Calculated properties

a-SiO2 (4.1 OH/nm²), reaction O-H* + Hf(NMe2)4 → O-Hf(NMe2)3* + HNMe2 (Hf(NMe2)4 = tetrakis(dimethylamido)hafnium) at a full inhibitor layer of 2,2,6,6-tetramethyl-3,5-heptanedione (enol) (bound by Hthd + OH* → C11H19O2* + H2O; 1.4 per nm²), less one molecule per cell,, 1.45 nm² cell, gas at 10 Pa by transition-state theory on r²SCAN+rVV10 (remark: not checked against measurements; from a constrained structure, not a true saddle; one patch of a glass that a learned potential made; the slab has a lower form; with estimated vibrations) → Arrhenius parameter E_a for the rate constant from the adsorbed state at 250 °C 0.14 eV, log10 of the first-order pre-exponential factor for reaction of the adsorbed species in s⁻¹ at 250 °C 13.1, log10 of the forward rate constant from the adsorbed state (s⁻¹) at 250 °C 11.7, lg of the reactive collision probability at the surface at 250 °C -0.4